First-principles data

Formula  Symmetry  System  Theory  Remark  CBM depth below vacuum [eV]
TaS2H  R3m  freestanding sheet, 4 layers  LDA  doubtful  4.46
BaSeS  Cmcm  freestanding sheet, 2 layers  rev-vdW-DF2  -  3.84
rutile GeO2  P42/mnm  (100) surface, 4.4 Å film  HSE06@PBE  -  5.56
ZrTeSe4  P2/m  freestanding sheet, 2 layers  HSE06+D3  -  4.52
Cr2MnO8  -  neutral Mn-on-Cr antisite defect in a sheet, 33-atom cell  HSE06  -  7.38
(11-20) Rh2SrO6 surface  P-31m  5.2 Å film  r2SCAN  -  4.94
(010) GaIn4As2Sb3 surface  Imm2  8.9 Å film  LDA  -  4.39
(010) Ca2MgSbBi surface  Cmc21  8.7 Å film  PBEsol  -  2.98